DFT (r2SCAN) gives a Si dangling bond (backed by two C and one O) near the interface of SiO2 on 3C-SiC(001) (0.8 Å into the 3C-SiC from interface 1, total charge +1, reaction: Si-H + H on an anion → bare Si + H2) (remark: one path at one site in one model; the same calculation in HSE06 missed its lab check) a reaction energy (final less initial state) of 0.06 eV.
RPBE on r2SCAN geometries predicts that Zn_Zr substitutional defect in amorphous Ru50Zr50 (unweighted average over sites) (remark: the same calculation in r2SCAN missed its lab check; a learned potential made the glass; only 1 site gave a value; sites were chosen for an easy hop of the host's atom) has an activation energy of the vacancy hop relative to Zr's own (barrier difference less binding) of -0.07 eV.
DFT (PBEsol) gives Pt at the Σ11 (113)[1-10] symmetric tilt grain boundary in fcc Cu (one solute atom per 0.85 nm²) (remark: only its sign in r2SCAN was checked against measurements) a Rice-Wang change in the work of separation per solute atom (negative if embrittling) (solute at its most stable site on either fracture surface) of 0.09 eV.
RPBE//r2SCAN+rVV10 predicts that the etch step *GaBr + HBr(g) → *GaBr-Br + H (on 1 Sb), where Br is shared with Ga (HBr splitting its H-Br bond; once the site has reacted with 1 HBr) on bare (110) surface of GaSb (in-plane cell area of 1.58 nm²) (remark: not checked against measurements; a barrierless path may exist; a higher saddle may lie on the way; the molecule first splits at other atoms; the saddle covers only a later part of the step; the saddle covers only part of the step) has a reverse barrier of 0.22 eV.
HISS predicts that Al substituting for Ga paired with a vacant O site in monoclinic gallium(III) oxide (O site with 3 Ga neighbours at a mean 1.91 Å and Ga site with 6 O neighbours at a mean 2.00 Å, magnetic moment 1 μ_B at q = +1 and 0 μ_B at q = 0, metastable configuration at q = 0) (remark: one charge is never the lowest (negative U); the pair isn't bound at some charges; such values missed their lab check) has a vertical emission energy if radiative (electron capture at charge +1) of 0.36 eV and a vertical photoionization energy (electron release from charge 0) of 4.04 eV.
DFT (r2SCAN) gives a free-standing 0.77 nm diameter [010] nanowire of Cu3Al (space group Pmmn) (with the a axis shorter than b, 20 atoms per repeat, as Al5Cu15) a share of the bulk's bonds lost in the ideal cut (bonds of up to 3.08 Å) of 30 % and a share of undercoordinated atoms in the ideal cut of 80 %.
rev-vdW-DF2 gives AlH(CH3)2Cl_ads + Cu_ads → Al(CH3)2Cl_ads + CuH_ads on the η2-CuAl(001) surface (axes b < c < a) terminated by both Al and Cu (remark: this method puts whole depositions too far uphill) a reaction energy (each species adsorbed separately) of -0.50 eV.
PBEsol on r2SCAN geometries gives vacancy-assisted Ge migration in cubic zirconium mononitride (space group Fm-3m) (N sublattice, paired with V_N, rich limits at the elemental references or the onset of spontaneous vacancy formation, other compounds not considered) (remark: the same calculation in r2SCAN missed its lab check; diffusion in real samples may be far faster) an activation energy of diffusion with equilibrium vacancies (Zr-rich) of 3.32 eV and an activation energy of diffusion with equilibrium vacancies (N-rich) of 6.29 eV.
r2SCAN molecular dynamics gives a recoiling O atom in InGaZnO4 (layered, Ga/Zn-ordered structure, axes b < a < c, bonded to 2 Ga and 2 Zn, 182-atom cell at 0 K, kicked along [0.73 1 0.09], 38° from pointing at a bonded neighbour, on a line that passes 0.5 Å from the O atom 3.2 Å ahead) (remark: may be off, as a trajectory didn't conserve energy well) a farthest excursion of the struck atom (after a recoil of 15.7 eV) of 4.04 Å.
hybrid DFT (HSE06) gives O-vacancy defect in a-Al-Sn-Zn-O of metal composition Al:Sn:Zn = 1:2:4 (atomic) (EF − E_CBM = 0, Δμ = 0 with respect to ½O2) (remark: a learned potential made the glass; not checked against measurements) a standard deviation over sites of the formation energy (charge +2) of 0.76 eV and a standard deviation over sites of the formation energy (charge 0) of 0.38 eV.
DFT (r2SCAN) predicts that Be at a substitutional site paired with O at a substitutional site in cubic diamond (carbon) (lowest-energy structure taken separately for each charge) has a relaxation volume (charge 0) of 4.3 Å³, a slope of the formation energy with tensile biaxial strain in the (001) plane (charge 0) of -215 meV/%, a slope of the formation energy with tensile strain under uniaxial stress along [110] (charge 0, minimum over orientations) of -131 meV/% and a slope of the formation energy with tensile strain under uniaxial stress along [110] (charge 0, maximum over orientations) of -81 meV/%.
optB86b-vdW on r2SCAN geometries gives vacancy-assisted Rh migration in orthorhombic titanium disilicide (space group Fddd) (starting from Rh_Si + V_Si, lowest-energy pair with Rh moved to the Ti site, axes a < b < c) (remark: the same calculation in r2SCAN missed its lab check) an activation energy of diffusion at a fixed vacancy concentration of 0.18 eV.
r2SCAN with HSE06 band edges predicts that Er substituting for Zn in cubic ordered ZnSe0.25S0.75 (space group P-43m) (alloy with ordered site occupancies) (remark: a charge may not be stable; the carriers may be the host's own; a further charge may be stable; this method missed its lab check) has a highest stable charge of 1 e.
r2SCAN on HSE06 geometries gives Sc on Hf's site next to Ti on Hf's site in HfO2 (space group Pca21) (charge 0, spin 1/2, about C1 symmetry, nucleus: Ti with 7 O at 1.98 to 2.28 Å, part of the defect, 2.03 Å from the atom with the most spin) (remark: transition-metal guests' couplings missed their lab check; a lower, rearranged state exists; much of the isotropic part may be the PAW potential's error; the electron may be partly the host's own; the orbital term is left out, and may be large; in a test radical the isotropic part was over 25% off the all-electron value) an isotropic ⁴⁷Ti hyperfine coupling a of 5.98 MHz.
rev-vdW-DF2 gives trimethylchlorosilane (TMCS) adsorbed on clean Ag(111) (coverage 0.87 × 10¹⁴ cm⁻², molecular state) (remark: the same calculation in r2SCAN+rVV10 missed its lab check) an adsorption energy (negative if bound) of -0.41 eV.
optB88-vdW on rev-vdW-DF2 geometries predicts that an ordered monolayer of the amine C4H11N (R-NH2 → RNH2*, R = butyl) on bare AlN(10-10) surface (remark: not checked against measurements; a small difference, which magnifies errors; at one density or more, protons moved, so the layer isn't quite the equation's product) has a reaction energy per added molecule (on going from 2.59 to 3.24 per nm², negative if favourable) of -2.5 eV and a reaction energy per added molecule (on going from 3.24 to 4.32 per nm², negative if favourable) of -2.7 eV.
r2SCAN+rVV10 gives one Hf atom on free-standing monolayer 1T-HfS2 with two S vacancies, one in each face and as close as they can be (where it lands) (remark: this method missed its lab check) a distance from the sheet's mid-plane of 2.26 Å.
RPBE predicts that H diffusion along the Cu(111)/Si-terminated 3C-SiC(111) coincidence interface (lattices matched 13:9 by surface cells, in-plane rotation 13.9°, SiC lattice strained to fit by -1.4% and -1.4%) (remark: the same calculation in r2SCAN missed its lab check; an idealized interface) has an activation energy including any defect formation (along [-101]) of 0.34 eV, an activation energy including any defect formation (along [1-21]) of 0.34 eV, an activation energy in the easiest direction minus the bulk's of 0.02 eV and an activation energy in the easiest direction minus the bulk's, plus the segregation energy of -0.13 eV.
DFT (r2SCAN) gives an O atom (bonded to 2 In and 1 Zn; to 3 In and 1 Zn without the defect; 2.87 Å from the defect) at an O vacancy holding two H (charge +2; as one H on metal and a hydroxyl; the missing O was bonded to 1 In and 2 Zn; nearest metals Zn at 1.9 Å, Zn at 2.0 Å, In at 2.2 Å, Zn at 2.7 Å and Zn at 3.1 Å) in amorphous oxide with a metal composition of In:Ga:Zn = 5:1:6 (remark: such values missed their lab check; a learned potential made the glass) a quadrupole coupling C_Q of ¹⁷O of 2.33 MHz and a field-gradient asymmetry η of 0.15.
HSE06 ΔSCF on r2SCAN geometries gives a hydroxyl's O at interstitial H (charge -1; with two electrons trapped on metals) in amorphous In-Ga-Zn oxide (In:Ga:Zn = 2:1:3) (remark: a learned potential made the glass; without the cell's charged background, about 0.2 eV higher per unit of positive charge; most sites may ionize in a larger cell; some sites aren't minima in HSE06; most sites include a lasting rearrangement of the glass; most sites are probably less stable than at charge +1) a core-level O 1s binding-energy shift (relative to its element's mean in the defect-free film, mean over 29 sites) of 0.93 eV, a core-level O 1s binding-energy shift (relative to its element's mean in the defect-free film, lowest of 29 sites) of -0.12 eV, a core-level O 1s binding-energy shift (relative to its element's mean in the defect-free film, highest of 29 sites) of 1.90 eV, a core-level O 1s binding-energy shift (relative to its element's mean in the defect-free film, mean over the 5 sites where it's bonded to 2 In and 1 Zn) of 0.81 eV, a core-level O 1s binding-energy shift (relative to its element's mean in the defect-free film, mean over the 6 sites where it's bonded to 1 In and 2 Zn) of 1.19 eV and a core-level O 1s binding-energy shift (relative to its element's mean in the defect-free film, mean over the 4 sites where it's bonded to 3 Zn) of 0.88 eV.
B2GP-PLYP-D3(BJ)//ωB97X-D3(BJ) gives gaseous Rh(acac) (name: (acetylacetonato)rhodium) (remark: not checked against measurements; a ground state's spin is unsure; this method's vertical and adiabatic electronic energies are in an impossible order, so at least one is poor) a vertical electron affinity of 0.77 eV and an adiabatic electron affinity of 0.52 eV.
DFT (r2SCAN) predicts that a vacant O site near the interface of orthorhombic-phase HfO2(100) on amorphous SiO2 (3.0 Å deep in the a-SiO2 layer measured from interface 1, bonded to 2 Si) (remark: one site in one model; shallow levels aren't counted) has a stable charge with the Fermi level at the VBM of orthorhombic HfO2 of 2 e and a stable charge with the Fermi level at the CBM of orthorhombic HfO2 of 0.00 e.
DFT (r2SCAN) gives an O atom (of a hydroxyl; neighbours Ga at 1.87 Å (which has 4 O), Ga at 1.99 Å (5 O); H at 0.969 Å; 0.97 Å from the defect) at interstitial H (charge +1; as a hydroxyl; nearest metals Ga at 2.4 Å, Ga at 2.5 Å, Ga at 2.6 Å, Ga at 3.0 Å and Ga at 3.4 Å) in amorphous In-Ga-O with In:Ga = 1:5 (remark: not checked against measurements; a learned potential made the glass; without the cell's charged background, about 0.2 eV higher per unit of positive charge; with the core hole its sign may differ) an initial-state O 1s binding-energy shift (relative to its element's mean in the defect-free film) of 1.08 eV and an initial-state O 1s binding-energy shift (relative to the same atom without the defect) of 1.21 eV.
HSE06 on r2SCAN geometries predicts that an In atom (bonded to 5 O; 3.78 Å from the defect) at interstitial H (charge -1; as H on metal; nearest metals Ga at 1.6 Å, Ga at 2.0 Å, Ga at 2.9 Å, In at 3.0 Å and Zn at 3.3 Å) in amorphous In-Ga-Zn oxide (In:Ga:Zn = 1:3:6) (remark: such values missed their lab check, which had only other elements; a learned potential made the glass; usually not the lowest form at this charge) has a quadrupole coupling C_Q of ¹¹⁵In of -158 MHz.
r2SCAN+rVV10 predicts that the reaction Si-O + H2S → Si-SH + H-O of one molecule with one Si-O bond in silicon oxycarbide (amorphous, 9 at% C, 0 at% H, model formula Si42C10O64) (arithmetic mean across 3 typical bonds) (remark: barely checked against measurements; the glass is a bond-switching model; probably about 0.2 eV too low, to judge by coupled cluster on molecules; at some sites a higher saddle may lie on the way) has a transition-state energy (relative to the free gas and the empty glass) of 2.41 eV and an activation barrier (from the molecule's lowest state beside the bond) of 2.88 eV.
ωB97M-V/SMD//B3LYP-D4 gives the OH⁻-mediated aqueous cleavage, with N(CH3)4⁺, of the Si-Si bond of Si(OH)2-Si on a cage edge, in a ten-atom silicon cluster model capped with H mimicking a (100) face (associative reaction path, 1 M etchant as a preformed complex, 3 added explicit waters) (remark: this method missed its lab check; in ωB97M-V/SMD it lies below a neighboring minimum, so is no barrier from that side) a Gibbs energy of the second transition state relative to the separated reactants (Si-Si breaks, 25 °C) of -11.8 kJ/mol.
DD-PBE0 on HSE06 geometries gives C on O's site next to Ta on Zr's site in monoclinic ZrO2 (space group P21/c) (charge 0, spin 1/2, on the O site with 4 Zr at a mean 2.21 Å, about C1 symmetry, nucleus: Zr with 6 O at 2.04 to 2.29 Å and 1 C at 2.35 Å, 2.35 Å from the atom with the most spin) (remark: this charge is never the stable one) a net spin on the atom (in its Voronoi cell) of 0.078 electrons.
transition-state theory on r2SCAN+rVV10 gives a single Co atom adsorbed on the Au(111) surface at a biaxial tensile strain of 1.5% (remark: not checked against measurements; the prefactor is assumed, and may be tenfold off) a rate per path of exchange with a surface atom (25 °C) of 20 s⁻¹, a rate per path of exchange with a surface atom (100 °C) of 3600 s⁻¹, a rate per path of exchange with a surface atom (250 °C) of 1.3e+06 s⁻¹ and a rate per path of exchange with a surface atom (400 °C) of 3.5e+07 s⁻¹.
r2SCAN+rVV10//rev-vdW-DF2 predicts that N2H4/Mo(110) with 2.3 acac nm⁻² preadsorbed (1.75 nm² cell, acac: acetylacetonate) (remark: the same calculation in rev-vdW-DF2 missed its lab check on clean surfaces; the layer has a lower arrangement that the search missed; the clean surface's cell may differ in width) has a change in adsorption energy from the clean surface (positive if weaker) of 0.04 eV.
harmonic transition-state theory on RPBE//rev-vdW-DF2 predicts that the reaction Mo(N(CH3)2)4* → Mo(CH3NCH2)(N(CH3)2)3* + H* on Si-terminated tetragonal MoSi2(112) precovered with 6.1 Cl per nm² (A = 1.65 nm²) (remark: the surface itself rearranges; the layer rearranges into a higher form than its reference, and a lower one may exist; the search may have missed a lower arrangement of the layer; may include a further rebuilding of the surface; any barrier to entering the layer is left out; may be too fast, as any rise to the separated fragments isn't counted) has a log10 of the reaction probability per collision from the gas (300 °C, if the layer doesn't block it) of -46.4.
HSE06 ΔSCF on r2SCAN geometries predicts that C on Al's site next to Ca on Al's site in α-Al2O3 (space group R-3c) (charge -2, atom: O with 1 C at 1.32 Å, 2 Al at 1.94 to 2.11 Å and 1 Ca at 2.14 Å, 1.3 Å from the defect) (remark: such values missed their lab check) has a core-level O 1s binding-energy shift (relative to the perfect crystal) of 0.81 eV.
rev-vdW-DF2 predicts that the reaction SiF* → F* + Si* on Si-terminated ZrSi2(021) (axes c < a < b) has a F-Si distance in the transition state (breaking bond) of 2.22 Å, a magnitude of the transition state's imaginary frequency (rigid slab) of 147 cm-1, a net Bader charge on the adsorbate in the transition state of -0.63 e and a zero-point correction to the forward barrier of -0.03 eV.